DFT results

VCu$_3$ in Pm$\bar{3}$m was studied in rVV10, where its atomic volume equals 13.1 Å³/atom. K$_2$YBiS$_4$ in P2/m (uniaxial [100] strain of +0.75%) was studied in PBEsol, where its atomic volume equals 25.9 Å³/atom. MgCd$_4$O$_5$ in I4/m was studied in N12, where its atomic volume equals 12.3 Å³/atom. Within r²SCAN, PbCdSn$_2$Se$_4$ in C2/m (+3% biaxial strain parallel to (010)) is found to have an atomic volume of 28.1 Å³/atom. In3AlN2Sb2 in Pmm2 was studied in r²SCAN, where its atomic volume equals 22.3 Å³/atom. Within TPSS, In$_4$PAs$_2$Sb in P$\bar{4}$m2 is found to have an atomic volume of 30.0 Å³/atom. Within PBEsol, CsNaHgF$_6$ in P3m1 (remark: doubtful: two programs disagree under PBEsol) is found to have an atomic volume of 19.1 Å³/atom. Within rVV10, Sc$_2$Co$_3$Ga in R$\bar{3}$m is found to have an atomic volume of 14.3 Å³/atom. Within LDA, MoWReS$_5$Te in Cm is found to have an atomic volume of 18.3 Å³/atom. Y$_2$SSe$_2$ in C2/m was studied in PET-MAD-S 1.6 (machine-learned potential), where its atomic volume equals 27.7 Å³/atom. MgFeO$_4$ in Pnc2 was studied in r²SCAN, where its atomic volume equals 9.9 Å³/atom. Within PBEsol, Sr$_2$IrRuFe$_2$Pb$_4$ in C222 is found to have an atomic volume of 23.1 Å³/atom.